the reaction CHCHC(C)O* → CCHC(C)O* + H* on Ru(10-15) by rev-vdW-DF2 -> TS C···H distance (bond cleavage) 1.63 Å, TS imaginary mode frequency with a frozen slab (absolute value) 743 cm⁻¹, total net Bader charge of the adsorbed species in the TS geometry -1.38 e, zero-point energy correction to the forward activation energy -0.12 eV
reaction Mo(PhEt)2* → Mo(cyclo[C(CHCH3)CHCHCHCHCH])(PhEt)* + H* on Mo(110), PhEt: ethylbenzene by rev-vdW-DF2 -> TS C···H distance (bond cleavage) 1.47 Å, TS imaginary mode frequency with a frozen slab (absolute value) 894 cm⁻¹, total net Bader charge of the adsorbed species in the TS geometry -0.79 e, zero-point energy correction to the forward activation energy -0.14 eV